Computed values

formula, symmetry, case, theory, remark, result, lab value
ordered Si0.3Ge0.7, "I-4m2, #119", +2.4% strain applied along the [100] axis, HSE06, -, theoretical band-gap energy 0.68 eV, -
YbPo, "Fm-3m, #225", -, GGA-PBEsol, -, formation energy -1.23 eV/atom, -
MnNi5Fe2, "I4/mmm, #139", -, GGA-PBEsol, -, average volume per atom 10.8 A^3/atom, -
GeRhF6, "R-3, #148", -, LDA, -, magnetization M 0.12 μB per atom, -
Rb2TlPO4, "Imm2, #44", -, HSE06, -, theoretical band-gap energy 5.08 eV, -
YAl2CNO, "R-3m, #166", -, r²SCAN, -, formation energy -1.78 eV/atom, -
NSe2, "Im-3, #204", -, r2SCAN+D3(BJ), -, density 4.114 g cm⁻³; average nearest-neighbor distance 1.711 Å; unit cell dimension a 9.409 Å; d_avg (Se site to first-shell neighbours) 1.711 Å, -
SrMnF6, P312, -, DD-RSH-CAM, -, theoretical band-gap energy 9.34 eV, -
FePtNi2Si5, "Imm2, #44", -, LDA, doubtful: it includes the strain energy of another functional's geometry, formation energy -0.41 eV/atom, -
ordered SnS0.2Te0.8, "Imm2, #44", -, HSE06, -, theoretical direct band gap 0.391 eV, -
GdPd2Si2, I4/mmm, "-4.5% uniaxial strain along [001], other dimensions held", PBEsol+SOC, -, DOS within ~0.2 eV of E_F 0.467 states/eV per atom; highest spin magnetic moment among all atomic sites 6.760 μB; maximum on-site orbital magnetic moment (absolute value) 0.037 μB, -
WSnS4, "P-6m2, #187", -, r2SCAN+rVV10, -, formation energy -0.51 eV/atom, -
Zr3PtPdNiSi3, "P-62m, #189", -, r²SCAN, -, density 8.133 g cm⁻³; average nearest-neighbor distance 2.550 Å; unit cell dimension a 6.639 Å; c-axis lattice parameter 7.682 Å; mean Si-site bond distance (CN = 12) 2.825 Å, -
CH3F2NOS, "P-1, #2", biaxially strained by +1% in the (100) plane, r2SCAN+D4, -, theoretical band-gap energy 5.66 eV, -
Ga2S3, "I4_1md, #109", -2% strain applied along the [001] axis, r²SCAN, doubtful, m_e* 0.32 mₑ, -
AuAg2Te2, "C2/m, #12", biaxially strained by +2.4% in the (010) plane, r²SCAN, -, DOS within ~0.2 eV of E_F 0.235 states/eV per atom, -
Sn3Pb3S2Te4, Pm, +1% uniaxial strain along [100], LDA, doubtful: the gap is so narrow that the bands may be crossed or inverted, theoretical direct band gap 0.030 eV, -
WRh2Al, P4/mmm, -1% biaxial strain in the (100) plane, GGA-PBEsol, -, theoretical band-gap energy 0.00 eV, -
Sr2HfFeO6, "Fm-3m, #225", -, CHGNet 0.3.0 (machine-learned potential), -, incompressibility 120 GPa, -
CaMg2Ir, "Cmcm, #63", biaxially strained by -1% in the (001) plane, r²SCAN, -, unit cell dimension a 4.201 Å; cell parameter along the b axis 10.28 Å; c-axis lattice parameter 8.068 Å; density 5.355 g cm⁻³; average nearest-neighbor distance 2.771 Å; minimum first-shell coordination distance d_min of Ir 2.698 Å, -
PbZn4Se5, I4/mmm, -, GAM, doubtful: it includes the strain energy of another functional's geometry, formation energy -0.08 eV/atom, -
PdPtAgZn, "I4/mmm, #139", -, PET-OMAD-S (machine-learned potential), -, average volume per atom 14.7 A^3/atom, -
La3Rh4Si4, "Immm, #71", -, PET-OMAD-S (machine-learned potential), -, incompressibility 123 GPa, -
Cu2CdSnSe4, Pmm2, +1.5% shear strain between [001] and [010], GGA-PBEsol, -, DOS within ~0.2 eV of E_F 0.097 states/eV per atom; strain energy E_s 0.479 meV atom⁻¹; tangential stress 0.425 GPa, -
Ni5Si3, "Cmmm, #65", -, r2SCAN-L, doubtful: it includes the strain energy of another functional's geometry, formation energy -0.38 eV/atom, -
Cs2Rb2AuBr2Cl, "P2/m, #10", -, vdW-DF3-opt2, -, formation energy -1.60 eV/atom, -
CaCu5-type LaCo5, -, -, GGA-PBEsol, -, magnetization M 1.11 μB per atom, "saturation moment per atom = 1.18 μB (CaCu5 type, 4.2 K)"
BaTeSe2, "P4mm, #99", -, GGA-PBEsol, -, average volume per atom 30.4 A^3/atom, -
NaHgF3, "R3c, #161", -, BLYP+U, doubtful, hole conductivity effective mass (directional harmonic mean) 2.534 mₑ, -
AlNbO4, "P2_12_12, #18", biaxially strained by +1% in the (100) plane, optPBE-vdW, -, average volume per atom 10.6 A^3/atom, -
cubic V3Si, -, -0.5% strain applied along the [110] axis, r²SCAN, -, DOS within ~0.2 eV of E_F 1.414 states/eV per atom; strain energy E_s -0.350 meV atom⁻¹; uniaxial stress σ (positive in tension) -0.327 GPa, -
Pb2LaBiO6, C2/m, -, SOGGA, without LO-TO splitting, ω_max(Γ) 618 1/cm, -